At the GGA-PBEsol level, the (100) surface of NpAsS (P4/nmm) (9.5 Å film) shows a total magnetic moment per atom of 1.20 Bohr magnetons per atom.
According to LDA, MoCrC(11-20) surface (P3m1, #156) (slab thickness = 7.3 Å) (remark: doubtful: it includes the strain energy of another functional's geometry) has an E_surf of 3.63 J/m².
According to r²SCAN, NbMoCo4(10-10) surface (P-3m1, #164) (slab thickness = 12.1 Å) has an average DOS within approximately ±0.2 eV of the Fermi level of 1.185 states/eV per atom, a spin polarization near the Fermi level of -23.63 % and a largest local spin magnetic moment μ_spin of 1.741 μB.
According to HSE06, a neutral magnesium antisite on the zinc site (MgZn) (site 1 of 3) in Mg3CdZn3O7 (R3m, #160) (42-site supercell, all Δμ = 0 relative to the elemental phases) (remark: doubtful: it includes the strain energy of another functional's geometry) has a formation energy of -2.30 eV.